formula  space group  functional  static dielectric constant
O3SbSr  R-3  DFT (PBEsol)  47